{"compound": "stannite copper cadmium tin selenide", "system": "+0.5% equibiaxial strain in (001)", "method": "DFT-PBEsol", "remark": "doubtful", "strain normal to the (001) plane [%]": -0.646}
{"compound": "Fe2Pt", "space_group": "No. 155", "method": "vdW-DF", "volume [Å³ per atom]": 14.1}
{"compound": "InGaAl2Sb4", "space_group": "No. 8", "method": "DFT-PBEsol", "energy of formation [eV per atom]": -0.10}
{"compound": "Hf2NbGeO8", "space_group": "C2/m", "method": "DFT-PBEsol", "calculated band gap [eV]": 0.00}
{"compound": "Zn2Sc2S5", "space_group": "No. 164", "method": "DFT-HSE06", "calculated smallest direct gap [eV]": 2.773}
{"compound": "BaCdF4", "space_group": "P4/mmm", "method": "HSE06@PBE", "calculated band gap [eV]": 5.88}
{"compound": "YFeNi4C8", "space_group": "No. 216", "system": "with the lattice vectors of YFeNi4O8", "method": "PBE+rVV10L", "density of states within about 0.4 eV of the Fermi level [states/eV per atom]": 0.461}
{"compound": "LiYAgP2", "space_group": "No. 47", "system": "-1% uniaxial deformation along [010]", "method": "DFT-PBEsol", "longest distance from P to its first shell of neighbours [Å]": 2.222, "mean transverse strain [%]": 0.349}